First-principles data

formula  space group  theory  remark  highest zone-center phonon [cm⁻¹]
iridium  R-3m, no. 166  PET-OMAD-S (machine-learned potential)  without LO-TO splitting  183